Simulation summary

We ran r2SCAN+rVV10 on wurtzite GaN with Sc on 8.33% of the cation sites (stress-free, one quasi-random Ga44Sc4N48 cell, single domain) (remark: this method missed its lab check) and found that its piezoelectric strain constant d33 is 4.0 pm/V, its piezoelectric strain constant d31 is -1.9 pm/V, its piezoelectric strain constant d15 is -3.3 pm/V and its d33,f piezo coefficient of a clamped thin film (c-axis direction) is 2.80 pm/V. We ran DFT (r2SCAN) on polar orthorhombic (Pca21) HfO2 with Nd on 6.25% of the cation sites and compensating vacancies on 1.56% of the O sites (stress-free, one quasi-random Hf30Nd2O63 cell, single domain, axis 1 the long one and 3 along the polarization as counted from fluorite) (remark: not checked against measurements) and found that its piezoelectric strain constant d33 is -1.9 pm/V, its piezoelectric strain constant d31 is -3.8 pm/V, its piezoelectric strain constant d32 is -2.0 pm/V, its piezoelectric strain constant d15 is -4.2 pm/V, its piezoelectric strain constant d24 is 6.4 pm/V and its d33,f piezo coefficient of a clamped thin film (c-axis direction) is -3.64 pm/V. When the polar Pca2₁ phase of Hf0.5Zr0.5O2 with 6.25 cat.% Sr and compensating vacancies on 3.12% of O sites (zero external stress, one Hf15Zr15Sr2O62 SQS supercell, one domain, index 1 for the long axis and 3 for the polar axis, pointing along P relative to fluorite) is calculated with hybrid DFT (HSE06) (remark: not checked against measurements), the piezoelectric strain constant d33 is -1.6 pm/V, the piezoelectric strain constant d31 is -2.7 pm/V, the piezoelectric strain constant d32 is -3.5 pm/V, the piezoelectric strain constant d15 is -6.7 pm/V, the piezoelectric strain constant d24 is 4.9 pm/V and the d33,f piezo coefficient of a clamped thin film (c-axis direction) is -3.42 pm/V. We ran r2SCAN+rVV10 on polar o-HfO2 co-doped with cation-site Sc (12.5%) and anion-site F (6.25%) (zero external stress, one Hf28Sc4O60F4 SQS supercell, one domain, index 1 for the long axis and 3 for the polar axis, pointing along P relative to fluorite) (remark: not checked against measurements) and found that its piezoelectric strain constant d33 is -1.6 pm/V, its piezoelectric strain constant d31 is -2.5 pm/V, its piezoelectric strain constant d32 is -2.0 pm/V, its piezoelectric strain constant d15 is -2.8 pm/V, its piezoelectric strain constant d24 is 5.6 pm/V and its d33,f piezo coefficient of a clamped thin film (c-axis direction) is -2.98 pm/V.